TaSn4S7Se3 (space group P3m1) was studied in HSE06+D3(BJ), where its density of states within about 0.4 eV of the Fermi level equals 0.119 states/eV per atom.
Within PBEsol, Ag$_{2}$PbTe$_{3}$ (space group Cmc2$_{1}$) (at the lattice parameters of Ag$_{2}$GeTe$_{3}$) is found to have a density of states within about 0.4 eV of the Fermi level of 0.618 states/eV per atom.
Within PBEsol, AlN$_{2}$Ti (space group Cm) is found to have a density of states within about 0.4 eV of the Fermi level of 0.335 states/eV per atom and an energy relative to the P3m1 order of -101.7 meV/atom.
Bi$_{6}$GeSe$_{2}$Te$_{3}$ (space group C2/m) was studied in HISS, where its density of states within about 0.4 eV of the Fermi level equals 0.452 states/eV per atom.
Mn6SSeTe4 (space group No. 156) was studied in PBEsol, where its density of states within about 0.4 eV of the Fermi level equals 0.753 states/eV per atom, its spin polarisation near the Fermi level equals -70.67 % and its largest spin moment on one atom equals 4.344 μB.
Within r2SCAN, Cr3Zn3O8 (space group R-3m) (on the lattice of Mo3Zn3O8) is found to have a density of states within about 0.4 eV of the Fermi level of 0.456 states/eV per atom, a spin polarisation near the Fermi level of 99.95 % and a largest spin moment on one atom of 2.609 μB.
GePZr$_{3}$ (space group P$\bar{1}$) was studied in r2SCAN+rVV10, where its density of states within about 0.4 eV of the Fermi level equals 0.521 states/eV per atom and its energy relative to the Cmcm order equals 107.1 meV/atom.
Ca3Au2Zn2Sb4 (space group P-3m1) was studied in PBEsol, where its density of states within about 0.4 eV of the Fermi level equals 0.140 states/eV per atom.
Within PBEsol+SOC, ordered PuIn$_{0.5}$Ga$_{0.5}$ (space group P4/mmm) is found to have a density of states within about 0.4 eV of the Fermi level of 1.973 states/eV per atom, a largest spin moment on one atom of 4.964 μB and a largest orbital moment on one atom, in size of 1.890 μB.
Within r2SCAN, HfInZr$_{6}$ (space group Amm2) (-1.6% uniaxial deformation along [001]) is found to have a density of states within about 0.4 eV of the Fermi level of 1.151 states/eV per atom, an energy relative to the unstrained cell of 1.924 meV/atom and a uniaxial stress, positive in tension of -1.802 GPa.
IrNbSi (space group Pnma) (at the lattice parameters of ZrIrSi) was studied in WC, where its density of states within about 0.4 eV of the Fermi level equals 0.491 states/eV per atom.
UWB4 (space group Cmmm) (+3% biaxial strain in the (001) plane, other dimensions held) was studied in AM05+SOC, where its density of states within about 0.4 eV of the Fermi level equals 0.851 states/eV per atom and its largest orbital moment on one atom, in size equals 0.843 μB.
Within HISS, TiWS2Se2 (space group P-3m1) (+1% biaxial strain in the (0001) plane) is found to have a density of states within about 0.4 eV of the Fermi level of 0.173 states/eV per atom.
Within r2SCAN, ordered Zr$_{0.5}$Ti$_{0.5}$Si (space group Pmm2) is found to have a density of states within about 0.4 eV of the Fermi level of 0.519 states/eV per atom.
IrAlO4 (space group P-421m) was studied in PBEsol, where its density of states within about 0.4 eV of the Fermi level equals 0.354 states/eV per atom and its energy relative to the I41md order equals 8.224 meV/atom.
Within SCAN, B19 PdTi is found to have a density of states within about 0.4 eV of the Fermi level of 0.987 states/eV per atom.
Within MN15-L, AlIrLiNb (space group P$\bar{4}$2m) is found to have a density of states within about 0.4 eV of the Fermi level of 0.227 states/eV per atom.
Al$_{12}$Ta$_{3}$W (space group Immm) was studied in PBEsol, where its density of states within about 0.4 eV of the Fermi level equals 0.284 states/eV per atom.
Within r2SCAN+rVV10, Al$_{3}$Cu$_{3}$NbNi$_{3}$Ti$_{2}$ (space group Imm2) (at a pressure of 15 GPa) is found to have a density of states within about 0.4 eV of the Fermi level of 0.319 states/eV per atom.
Within LDA (VWN), GeNi$_{3}$Pd$_{3}$Si$_{5}$ (space group P4mm) is found to have a density of states within about 0.4 eV of the Fermi level of 0.302 states/eV per atom.
CrN$_{6}$TaW$_{4}$ (space group P$\bar{6}$m2) was studied in r2SCAN, where its density of states within about 0.4 eV of the Fermi level equals 0.456 states/eV per atom, its spin polarisation near the Fermi level equals 1.92 % and its largest spin moment on one atom equals 3.323 μB.
Within PBEsol, B$_{6}$Nb$_{5}$ (space group Cmmm) (ε$_{biax}$ = +1% in the (001) plane, all other strains zero) is found to have a density of states within about 0.4 eV of the Fermi level of 0.289 states/eV per atom, an energy relative to the unstrained cell of 4.362 meV/atom and a mean in-plane stress, positive in tension of 6.655 GPa.
Pd$_{3}$Te$_{8}$ (space group R$\bar{3}$) (at a pressure of 2 GPa) was studied in r2SCAN, where its density of states within about 0.4 eV of the Fermi level equals 0.494 states/eV per atom.
CCdMnTi$_{2}$ (space group I4/mmm) (at the lattice parameters of Sc$_{2}$MnCdC) was studied in r2SCAN, where its density of states within about 0.4 eV of the Fermi level equals 0.847 states/eV per atom, its spin polarisation near the Fermi level equals 14.01 % and its largest spin moment on one atom equals 3.345 μB.
CoNi$_{6}$Pd$_{5}$ (space group Pmm2) was studied in PBEsol, where its density of states within about 0.4 eV of the Fermi level equals 1.550 states/eV per atom, its spin polarisation near the Fermi level equals -59.05 % and its largest spin moment on one atom equals 1.848 μB.
ordered Hf$_{0.75}$Zr$_{0.25}$Fe$_{2}$ (space group R3m) was studied in PBEsol, where its density of states within about 0.4 eV of the Fermi level equals 0.913 states/eV per atom, its spin polarisation near the Fermi level equals -13.24 % and its largest spin moment on one atom equals 1.770 μB.
AgMg$_{5}$ (space group I4/mcm) was studied in TM, where its density of states within about 0.4 eV of the Fermi level equals 0.388 states/eV per atom.
Within r2SCAN, C$_{8}$CrTa$_{4}$WZr$_{2}$ (space group P$\bar{1}$) (-1.5% biaxial strain parallel to (001)) is found to have a density of states within about 0.4 eV of the Fermi level of 0.285 states/eV per atom, a spin polarisation near the Fermi level of -3.22 %, a largest spin moment on one atom of 2.309 μB, an energy relative to the unstrained cell of 10.38 meV/atom and a mean in-plane stress, positive in tension of -10.06 GPa.
Within mBEEF, Mg2In4AlZnSn4 (space group I222) (-1.5% biaxial strain in the (010) plane) is found to have a density of states within about 0.4 eV of the Fermi level of 0.360 states/eV per atom.
Hf4SnS8Te2 (space group P3m1) was studied in r2SCAN+rVV10, where its density of states within about 0.4 eV of the Fermi level equals 0.221 states/eV per atom, its shear modulus (Hill average) equals 21.11 GPa, its Young's modulus (Hill average) equals 52.56 GPa, its elastic constant C11 equals 119.7 GPa, its elastic constant C12 equals 27.45 GPa and its elastic constant C13 equals 9.21 GPa.
OSb$_{3}$Se$_{3}$ (space group P6$_{3}$/m) (at the lattice parameters of Bi$_{3}$Se$_{3}$O) was studied in PBEsol (remark: doubtful), where its density of states within about 0.4 eV of the Fermi level equals 0.290 states/eV per atom.
Within r2SCAN, Ni$_{4}$Pt$_{3}$ (space group Immm) (ferromagnetic) is found to have a density of states within about 0.4 eV of the Fermi level of 1.058 states/eV per atom, a spin polarisation near the Fermi level of -64.94 % and a largest spin moment on one atom of 0.903 μB.